Computed values

Calculations on ZrRuAs in P-62m (r²SCAN geometry) with PBEsol + Boltzmann transport with a constant mean free path (remark: the same calculation in r2SCAN missed its lab check; so anisotropic that a polycrystal's value can lie far from the mean) yield a Hall carrier concentration n_H at 295 K (from the magnitude of the mean R_H) of 0.849 ×10²² cm⁻³ and a ratio of Hall mobility to mean free path (in nm) at 295 K of 4.59 cm² V⁻¹ s⁻¹.
Calculations on LaPtGe in I41md (r2SCAN structure) with r2SCAN + spin-orbit coupling + Boltzmann transport with a constant mean free path (remark: the same calculation in r2SCAN missed its lab check) yield a Hall carrier concentration n_H at 295 K (from the magnitude of the mean R_H) of 4.05 ×10²² cm⁻³ and a ratio of Hall mobility to mean free path (in nm) at 295 K of 0.686 cm² V⁻¹ s⁻¹.
With r2SCAN + spin-orbit coupling + Boltzmann transport with a constant mean free path, we obtain for Lu3Ge4 in Cmcm (r2SCAN structure, axes a < b < c) (remark: the same calculation in r2SCAN missed its lab check) a Hall carrier concentration n_H at 295 K (from the magnitude of the mean R_H) of 1.04 ×10²² cm⁻³ and a ratio of Hall mobility to mean free path (in nm) at 295 K of 2.23 cm² V⁻¹ s⁻¹.
Calculations on Zr3Au2Al in Fd-3m (r²SCAN geometry) with r2SCAN + spin-orbit coupling + Boltzmann transport with a constant mean free path (remark: the same calculation in r2SCAN missed its lab check) yield a Hall carrier concentration n_H at 295 K (from the magnitude of the mean R_H) of 0.856 ×10²² cm⁻³ and a ratio of Hall mobility to mean free path (in nm) at 295 K of 2.17 cm² V⁻¹ s⁻¹.